Simulation summary

According to r2SCAN+rVV10, tetragonal SnTl2Te5 [#140] has a bulk elastic modulus of 27 GPa.

At the r2SCAN+U level, tetragonal CuLiO2 [#141] shows a bulk elastic modulus of 140 GPa.

According to r2SCAN0, tetragonal W3La2O12 [#113] has a computed band gap E_g of 7.09 eV.

At the DFT-r2SCAN level, the (210) cubic NOF3 surface [#205] shows an ionization potential of 10.10 eV.

According to r2SCAN+rVV10, the (010) orthorhombic Zn2PI surface [#33] has a surface energy σ of 0.53 J m-2.

At the r2SCAN, Reuss's bound at 300 K level, RaInO3 [Pm-3m] shows a r2SCAN-calculated K_Reuss at 300 K of 106.0 GPa.

At the DFT-r2SCAN level, Pt4SeS3 [P2] shows a computed smallest direct band-gap energy E_g,dir of 0.48 eV.

According to r2SCAN+rVV10, tetragonal Ga2SbP [#122] (temperature: 300) has a r2SCAN-BTE phonon thermal conductivity at 300 K, maximised over all directions of 29.22 W/m-K, an isotopically pure average lattice thermal conductivity at 300 K (r2SCAN, BTE) of 29.07 W/m-K, a τ_4ph⁻¹/τ_tot⁻¹ for heat-carrying modes (r2SCAN-BTE, T = 300 K) of 13.1 %, a phonon mean free path at 50% cumulative lattice thermal conductivity at 300 K (BTE, r2SCAN) of 286.8 nm, an aa component of the lattice thermal conductivity tensor at 300 K (BTE with r2SCAN force constants) of 29.22 W/m-K and a lattice thermal conductivity along the b axis at 300 K (BTE, r2SCAN) of 29.22 W/m-K.

According to DFT-HSE06, rhombohedral Mg7Ge2Bi2 [#166] has a computed smallest direct band-gap energy E_g,dir of 1.03 eV, a computed E_g^SOC of 0.17 eV, a volumetric mass density of 4.54 g/cc and a ΔE vs. competing phases of 3 meV per atom.

At the r2SCAN+rVV10 level, monoclinic Sn2CdI6 [#12] shows a bulk elastic modulus of 16 GPa.

According to DFT-r2SCAN, Mg2Zn2GaAsSe4 [R3m] has a magnetic moment per atom of 0.00 μB per atom.

According to r2SCAN+rVV10, the (01-12) surface of MgSn3Ge4Te8 [R3m] has a surface energy σ of 0.36 J m-2.